Calculated properties

Crystal	Space group	Case	Theory	Remark	Result
Co₂AlSi	-	(110)-cut slab, approximately 8 Å thick, indexed in the ordered unit cell, with Ga on the outermost Al sites	PBEsol	-	electronic density of states near the Fermi level (within about 0.2 eV) 0.690 states/eV per atom; spin polarization around the Fermi energy -30.39 %; largest atomic spin magnetic moment 0.498 μ_B
Ti2CrRh	P4/mmm	(110) surface, 4.2 Å film	PBEsol	-	electronic density of states near the Fermi level (within about 0.2 eV) 1.499 states/eV per atom
Ta4Pt	I4/m	(100) surface, 3.5 Å film	HSE06	-	electronic density of states near the Fermi level (within about 0.2 eV) 0.584 states/eV per atom
TiTaAl₂C₄	C2/m, #12	(010) surface, d_slab = 4.6 Å	LDA	-	electronic density of states near the Fermi level (within about 0.2 eV) 0.512 states/eV per atom
Ga-III	-	(110) surface, d_slab = 9.9 Å	PBEsol+D3	-	electronic density of states near the Fermi level (within about 0.2 eV) 0.436 states/eV per atom
orthorhombic perovskite SrNbO₃	-	(100) surface, d_slab = 5.7 Å	PBEsol	doubtful	electronic density of states near the Fermi level (within about 0.2 eV) 0.415 states/eV per atom
IrRh₃	Pmmm, #47	(110) surface, d_slab = 10.9 Å	HSEsol+SOC	doubtful	electronic density of states near the Fermi level (within about 0.2 eV) 0.945 states/eV per atom
AgIn4	I4/m	(110) surface, 14.6 Å film	r2SCAN	doubtful: the k-mesh, or the interpolation on it, may be too coarse	electronic density of states near the Fermi level (within about 0.2 eV) 0.446 states/eV per atom
RuRh3	Pm-3m	(311) surface, 9.1 Å film	PBEsol	-	electronic density of states near the Fermi level (within about 0.2 eV) 1.533 states/eV per atom
YAlSi	I41md	(110) surface, 7.2 Å film	r2SCAN	-	electronic density of states near the Fermi level (within about 0.2 eV) 0.427 states/eV per atom
Sc3SiN	-	(100) film, about 9 Å thick (on the ordered crystal's own axes), with Ga for the outermost Sc	MS0	-	electronic density of states near the Fermi level (within about 0.2 eV) 0.504 states/eV per atom
ScRuNiZn	F4̄3m, #216	(110) surface, d_slab = 8.6 Å	PBEsol	-	electronic density of states near the Fermi level (within about 0.2 eV) 0.766 states/eV per atom